DFT results

r²SCAN+rVV10 predicts that C4H11GaN2S2 in P21/c has an a-axis electron effective mass of 1.1 m0, an electron effective mass me* along the b direction of 19 m0 and an out-of-plane (⊥ ab) electron effective mass m* of 37 m0.

r²SCAN+rVV10 predicts that Fr2TlAs in Amm2 has an electron effective mass me* along the b direction of 0.39 m0, an a-axis electron effective mass of 0.52 m0 and an electron effective mass me* along the c direction of 1.4 m0.

r²SCAN+rVV10 gives Tl2BiInBr6 in R3 a conduction-band effective mass parallel to the ab plane of 2.4 m0 and an electron effective mass me* along the c direction of 1.0 m0.

r²SCAN+rVV10 gives C12H16O3S in P21 an electron effective mass me* along the b direction of 1.8 m0.

r2SCAN predicts that Ba2SrSn2O7 in I4/mmm has a conduction-band effective mass parallel to the ab plane of 0.32 m0 and an electron effective mass me* along the c direction of 0.58 m0.

r2SCAN gives Li4Br3Cl in Pmn21 an electron effective mass me* along the c direction of 0.44 m0, an electron effective mass me* along the b direction of 0.45 m0 and an a-axis electron effective mass of 0.45 m0.

r2SCAN gives orthorhombic scandium tungstate an electron effective mass me* along the b direction of 1.1 m0, an electron effective mass me* along the c direction of 1.1 m0 and an a-axis electron effective mass of 16 m0.

r²SCAN+rVV10 gives La3AsS6 in Cmc21 an a-axis electron effective mass of 1.3 m0, an electron effective mass me* along the b direction of 2.6 m0 and an electron effective mass me* along the c direction of 2.9 m0.

r²SCAN+rVV10 predicts that LiH6I in Immm has an electron effective mass me* along the b direction of 0.53 m0, an electron effective mass me* along the c direction of 1.4 m0 and an a-axis electron effective mass of 1.9 m0.

r²SCAN+U gives SnWF6 in C2/c a me* along [10−1] of 2.4 m0 and an electron effective mass me* along the b direction of 16 m0.

r2SCAN predicts that zirconium molybdate (ZrMo2O8) in Pmn21 has an a-axis electron effective mass of 0.70 m0, an electron effective mass me* along the c direction of 1.0 m0 and an electron effective mass me* along the b direction of 1.6 m0.

r²SCAN+U predicts that Li2CoSn3O8 in R-3m has a conduction-band effective mass parallel to the ab plane of 0.36 m0 and an electron effective mass me* along the c direction of 0.45 m0.

r²SCAN+rVV10 gives RbInI3 in P-1 an effective electron mass at 19° to the [011] direction of 0.55 m0, an effective electron mass at 13° to the [01−1] direction of 0.88 m0 and an effective mass of electrons at an angle of 2° to the normal of the (100) plane of 17 m0.

r²SCAN+rVV10 gives Na3YU2Se6 in C2/m an electron effective mass me* along the b direction of 0.40 m0, an effective mass of electrons at an angle of 8° to the normal of the (100) plane of 0.46 m0 and a me* at 8° from c of 0.68 m0.

r2SCAN predicts that NiAsF in P21 has an electron effective mass me* along the b direction of 0.93 m0, an effective mass of electrons at an angle of 11° to the normal of the (100) plane of 2.5 m0 and a me* at 11° from c of 5.9 m0.

r²SCAN+rVV10 gives HgNpO2(TeO3)2 in C2/m an electron effective mass me* along the b direction of 1.6 m0.

r2SCAN predicts that Pb4Ga4GeS12 in P-421c has a conduction-band effective mass parallel to the ab plane of 2.6 m0 and an electron effective mass me* along the c direction of 0.70 m0.

r²SCAN+rVV10 predicts that CmHBr2 in P63/mmc has a conduction-band effective mass parallel to the ab plane of 14 m0.

r2SCAN predicts that Li2MgHfS4 in I-4m2 has a conduction-band effective mass parallel to the ab plane of 0.25 m0 and an electron effective mass me* along the c direction of 11 m0.

r²SCAN+rVV10 gives Na2NpTe3 in C2/m a me* at 5° from a of 30 m0.

r²SCAN+rVV10 predicts that UTeI in Pmmn has an a-axis electron effective mass of 0.38 m0, an electron effective mass me* along the c direction of 0.67 m0 and an electron effective mass me* along the b direction of 3.1 m0.

r²SCAN+rVV10 gives CsCdInAs2 in C2/m an electron effective mass me* along the b direction of 0.11 m0, an effective mass of electrons at an angle of 2° to the normal of the (100) plane of 0.17 m0 and a me* at 2° from c of 0.27 m0.

r2SCAN predicts that Sr6Co(CN2)2N3 in P21212 has an a-axis electron effective mass of 0.89 m0, an electron effective mass me* along the b direction of 1.2 m0 and an electron effective mass me* along the c direction of 1.3 m0.

r²SCAN+rVV10 predicts that CuVP2S6 in P1 has an effective mass of electrons at an angle of 20° to the normal of the (100) plane of 5.6 m0, an electron effective mass me* (9° off the b-axis) of 10 m0 and a me* at 9° from the ab-plane normal of 14 m0.